formula	system	functional	remark	result
amorphous Si3N4 surface with 4.3 NH2 and 4.3 NH groups per nm²	N atom (in C6H18HfN3; bonded to 2 C and Hf, and to Si of the surface) of the adsorbed product of the step N-H* + Hf(NMe2)4 → N-Hf(NMe2)3* + HNMe2, coverage 0.86 per nm²	r²SCAN ΔSCF on r²SCAN+rVV10 geometries	its lab check passed, but had no case like this; one small patch, and a learned potential made the glass; the surface is metastable, as it has a lower form; the product may have lower forms	EB(N 1s) (adsorbate-free surface E_vac = 0, calibrated to one experimental line) 402.59 eV; N 1s binding energy shift relative to the substrate peak 1.57 eV; N 1s initial-state shift vs. the substrate line 1.46 eV; final-state contribution to the N 1s core-level shift relative to the substrate peak 0.11 eV
dried a-SiO2 with strained, exposed Si atoms and 1.4 free OH groups per nm²	N atom (bonded to 3 C, and to Si of the surface) of intact adsorbed NMe3, coverage 0.69 per nm²	r²SCAN ΔSCF on r²SCAN+rVV10 geometries	its lab check passed, but had no case like this; one small patch, and a learned potential made the glass; the surface is metastable, as it has a lower form	EB(N 1s) (adsorbate-free surface E_vac = 0, calibrated to one experimental line) 407.31 eV
Ru(0001), with a quarter layer of O in hcp hollows (2×2)	N atom (bonded to 2 H, and to 2 Ru of the surface) of intact adsorbed NH2, coverage 0.99 per nm²	RPBE ΔSCF on r²SCAN+rVV10 geometries	-	N 1s core-level binding energy (CLBE, Fermi-level reference, aligned to one measured peak) 397.99 eV
hydroxylated (-111) surface of monoclinic ZrO2 with 4.5 bridging OH groups per nm²	N atom (in C6H18N3O3Zr; bonded to 2 C and Zr, and to Zr of the surface; one of 2 alike) of the adsorbed product of the step O-Zr(NMe2)3* + O3 → O-Zr(NMe2)2(NMeCH2-OOOH)* (earlier: Zr(NMe2)4 binds at O-H and loses NMe2 as HNMe2), coverage 0.75 per nm²	r²SCAN ΔSCF on r²SCAN+rVV10 geometries	its lab check passed, but had no case like this; the product may have lower forms	EB(N 1s) (adsorbate-free surface E_vac = 0, calibrated to one experimental line) 402.78 eV
clean Si-Co-Si trilayer-terminated CoSi2(111)	N atom (bonded to O, and to 2 Si and Co of the surface) of intact adsorbed NO, coverage 0.91 per nm²	PBEsol ΔSCF on r²SCAN+rVV10 geometries	its lab check passed, but had no case like this	N 1s core-level binding energy (CLBE, Fermi-level reference, aligned to one measured peak) 399.17 eV
hydroxylated (001) surface of monoclinic HfO2 with 7.6 bridging OH groups per nm²	N atom (in C9H24HfN3; bonded to 2 C and Hf, and to Hf of the surface) of the adsorbed product of the step O-H* + Hf(NEtMe)4 → O-Hf(NEtMe)3* + HNEtMe, coverage 0.95 per nm²	HSE06 ΔSCF on r²SCAN+rVV10 geometries	its lab check passed, but had no case like this; the product may have lower forms	EB(N 1s) (adsorbate-free surface E_vac = 0, calibrated to one experimental line) 402.86 eV
pristine TiN (100) facet	N atom (bonded to 2 C and Si) of intact adsorbed SiH3(NiPr2), coverage 0.86 per nm²	RPBE ΔSCF on r²SCAN+rVV10 geometries	its lab check passed, but had no case like this; the hole is probably overscreened in this small cell	N 1s core-level binding energy (CLBE, Fermi-level reference, aligned to one measured peak) 399.23 eV; N 1s binding energy shift relative to the substrate peak 2.01 eV
bare Si(100), with buckled dimers (p(2×2))	N atom (in C2H6N; bonded to 2 C, and to Si of the surface) of reacted SiH3(NMe2) (split into SiH3 (on Si) and C2H6N (on Si)), coverage 0.85 per nm²	PBEsol ΔSCF on r²SCAN+rVV10 geometries	its lab check passed, but had no case like this; other products may be lower	EB(N 1s) (adsorbate-free surface E_vac = 0, calibrated to one experimental line) 403.32 eV
gaseous triethylamine (NEt3)	N atom (bonded to 3 C), isolated molecule	HSE06 ΔSCF on r²SCAN+rVV10 geometries	-	N 1s core-electron binding energy (CEBE) relative to vacuum after calibration to a single measured line 404.23 eV; N 1s CLS relative to N coordinated to 3 H in an isolated NH3 molecule -1.29 eV
Mo(110)-(2×1)-O (θ = 1/2, 3-fold hollow sites)	N atom (in C9H17N2Zr; bonded to 2 C and Zr, and to Mo of the surface) of reacted ZrCp(NMe2)3 (split into C9H17N2Zr (on Mo and O) and C2H6N (on Mo)), coverage 0.89 per nm²	RPBE ΔSCF on r²SCAN+rVV10 geometries	its lab check passed, but had no case like this; other products may be lower	N 1s core-level binding energy (CLBE, Fermi-level reference, aligned to one measured peak) 398.26 eV
bare Ir(111) slab	N atom (in C6H18N3Sn; bonded to 2 C and Sn) of reacted Sn(NMe2)4 (split into C6H18N3Sn (on Ir) and C2H6N (on Ir)), coverage 0.98 per nm²	r²SCAN ΔSCF on r²SCAN+rVV10 geometries	its lab check passed, but had no case like this; other products may be lower; the hole is probably overscreened in this small cell; a charge-transfer final state, so the main line may lie higher	N 1s core-level binding energy (CLBE, Fermi-level reference, aligned to one measured peak) 398.04 eV
clean C54 TiSi2(001) surface	N atom (in N2; bonded to N) of reacted N2O (split into N2 (on Ti) and O (on Si and Ti)), coverage 0.64 per nm²	RPBE ΔSCF on r²SCAN+rVV10 geometries	its lab check passed, but had no case like this; the thin slab distorts; the surface is metastable, as it has a lower form; other products may be lower	N 1s core-level binding energy (CLBE, Fermi-level reference, aligned to one measured peak) 398.74 eV
bare AlN(10-10)	surface N atom (bonded to 4 Al; 0.1 Å below the adsorbate-free surface's top heavy atom) beside reacted SF6 (split into F3S (on N) and 3 × F (on Al)), coverage 1.08 per nm²	HSE06 ΔSCF on r²SCAN+rVV10 geometries	its lab check passed, but had no case like this; other products may be lower	EB(N 1s) (adsorbate-free surface E_vac = 0, calibrated to one experimental line) 400.92 eV; N 1s binding energy shift relative to the substrate peak -0.20 eV
amorphous InGaZnO4 surface at a coverage of 6.9 OH per nm²	N atom (bonded to 2 C and Ta; accepting an H bond from O; one of 2 alike) of intact adsorbed Ta(NMe2)5, coverage 0.86 per nm²	r²SCAN ΔSCF on r²SCAN+rVV10 geometries	its lab check passed, but had no case like this; one small patch, and a learned potential made the glass; the surface is metastable, as it has a lower form; at best metastable, as a reacted form is lower	EB(N 1s) (adsorbate-free surface E_vac = 0, calibrated to one experimental line) 402.85 eV
bare W(110) slab	N atom (in C8H24N4Ta; bonded to 2 C and Ta, and to W of the surface; one of 3 alike) of reacted Ta(NMe2)5 (split into C8H24N4Ta (on W) and C2H6N (on W)), coverage 0.88 per nm²	r²SCAN ΔSCF on r²SCAN+rVV10 geometries	its lab check passed, but had no case like this; other products may be lower	N 1s core-level binding energy (CLBE, Fermi-level reference, aligned to one measured peak) 398.59 eV
gaseous N,N-dimethylpropylamine (NMe2Pr)	N atom (bonded to 3 C), isolated molecule	HSE06 ΔSCF on r²SCAN+rVV10 geometries	-	N 1s core-electron binding energy (CEBE) relative to vacuum after calibration to a single measured line 404.56 eV; N 1s CLS relative to N coordinated to 3 H in an isolated NH3 molecule -0.96 eV